transition-state theory on optB88-vdW//r2SCAN+rVV10 (no better than guessing on published processes) run on clean Mo(110) vs. amorphous SiO2 with 4.1 OH/nm², initial uptake of dicarbonyl(methylcyclopentadienyl)(nitrosyl)molybdenum with no inhibitor, precursor at 10 Pa (remark: r2SCAN+rVV10 missed its lab check on sticking probabilities; first steps on ideal surfaces, not a film's selectivity; one patch of a glass that a learned potential made; the limits are for a further step that takes 1 s or no time; the slab has a lower form; this approach missed its lab check on selectivity; uptake on Mo(110) may be too high) finished: log10 uptake-rate ratio, Mo(110) over SiO2, at 150 °C (lower bound) = 0.0, maximum log10 ratio of uptake rates, Mo(110) over SiO2, at 150 °C (upper bound) = 11.1